| Crystal | Symmetry | Theory | L* | Redness (a*) | Color parameter b* | Chroma C* |
|---|---|---|---|---|---|---|
| CeFe2P2 | #139 | DFT-r2SCAN | 76 | 3 | 9 | 9 |
| LaPd2Al | P63/mmc | DFT-r2SCAN | 72 | 6 | 7 | 9 |
| Mg2Ni6BC | #225 | DFT-r2SCAN | 76 | -2 | 9 | 9 |
| RhPt3In2 | #26 | DFT-r2SCAN | 82 | 1 | 5 | 5 |
| Ca2ZnGe2 | #12 | DFT-r2SCAN | 76 | 2 | -4 | 4 |
| Pd2Pt2Cu5 | #2 | DFT-r2SCAN | 83 | 0.00 | 4 | 4 |
| Y3AuO | #63 | DFT-r2SCAN | 76 | -1 | 10 | 10 |
| HfP2 | #129 | DFT-r2SCAN | 80 | -6 | 3 | 6 |
| Hf6NbZn5 | #71 | DFT-r2SCAN | 78 | 0.00 | 0.00 | 1 |
| TiFeZn | #107 | DFT-r2SCAN | 76 | 2 | -1 | 2 |
| Ca3Pd4In4 | #71 | DFT-r2SCAN | 82 | -2 | 14 | 14 |
| HfPdCu4 | F-43m | DFT-r2SCAN | 80 | -5 | 3 | 6 |
| Mn3Rh4Si | #139 | DFT-r2SCAN | 76 | 1 | 4 | 4 |
| AgZnSb | #12 | DFT-r2SCAN | 76 | 2 | -5 | 5 |
| Y3SnN2 | #194 | DFT-r2SCAN | 74 | 3 | 9 | 9 |
| La12Ni6Sb | Im-3 | DFT-r2SCAN | 77 | 1 | 3 | 3 |